Formula; System; Functional; Remark; Result
hydroxylated α-Al2O3(0001) (15.3 bridging OH/nm²); "band of the O-H stretch of OH bonded to two Al (the higher in wavenumber of 2 such; 2 modes per cell) at the reacting site before the step O-H* + Hf(OMe)4 → O-Hf(OMe)3* + MeOH, 1.4 nm² cell"; PBEsol; such values missed their lab check in r2SCAN+rVV10; intensity-weighted average harmonic wavenumber 3757 1/cm
clean Si0.75Ge0.25(001)-2×1; "band of the wag of SiH2 bonded to two Si (mixed with the twist of SiH2 bonded to two Si; one mode per cell) at the reacting site after the step Si2H6(g) → Si2H5* + H* (at the two atoms of one dimer (bare Si and bare Si)), 2.4 nm² cell"; PBEsol; the product may have lower forms; wave number (harmonic) 606 1/cm
α-cristobalite SiO2(101) with a single-silanol density of 4.9 nm⁻²; band of the torsion of CH3 bonded to N (3 modes per cell) at the reacting site after the step O-H* + HfCp(NMe2)3 → O-Hf(C5H5)(NMe2)2* + HNMe2, 1.6 nm² cell; PBEsol; "such values missed their lab check in r2SCAN+rVV10; the product may have lower forms; less sure, as it couples to atoms that were held"; intensity-weighted average harmonic wavenumber 308 1/cm
gaseous Zn(NCO); name: (isocyanato)zinc; ωB97X-D3(BJ); -; "harmonic vibrational frequency of mode 1 of 6 (ascending order) 63 1/cm; harmonic vibrational frequency of mode 2 of 6 (ascending order) 438 1/cm; harmonic vibrational frequency of mode 3 of 6 (ascending order) 653 1/cm; harmonic vibrational frequency of mode 4 of 6 (ascending order) 667 1/cm; harmonic vibrational frequency of mode 5 of 6 (ascending order) 1435 1/cm; harmonic vibrational frequency of mode 6 of 6 (ascending order) 2331 1/cm"